DFT results

According to PBEsol, CdIn<sub>2</sub>Se<sub>4</sub> (cadmium indium selenide) (space group I-4) (on the lattice of ZnIn2Se4) has a reciprocal of the direction-averaged inverse hole effective mass of 0.176 m_e.